Computed values

* interstitial H in non-crystalline In-W oxide of metal ratio In:W = 5:1, N = 165 atoms, sample 4: r2SCAN + transition-state theory (remark: a learned potential made the glass; not checked against measurements) kinetic isotope effect for diffusion, DH/DD, at 100 °C 1.4, kinetic isotope effect for diffusion, DH/DD, at 200 °C 1.4, kinetic isotope effect for diffusion, DH/DD, at 300 °C 1.4, kinetic isotope effect for diffusion, DH/DD, at 400 °C 1.4
* H_i defect in amorphous In-Ga-Zn oxide, cation ratio In:Ga:Zn = 5:1:6, N = 162 atoms, sample 2: r2SCAN + transition-state theory (remark: a learned potential made the glass; not checked against measurements) kinetic isotope effect for diffusion, DH/DD, at 100 °C 1.5, kinetic isotope effect for diffusion, DH/DD, at 200 °C 1.5
* H interstitial in amorphous Ga2O3, N = 180 atoms, sample 3: r2SCAN + transition-state theory (remark: a learned potential made the glass; not checked against measurements) kinetic isotope effect for diffusion, DH/DD, at 100 °C 3.0, kinetic isotope effect for diffusion, DH/DD, at 200 °C 2.3, kinetic isotope effect for diffusion, DH/DD, at 300 °C 1.9, kinetic isotope effect for diffusion, DH/DD, at 400 °C 1.7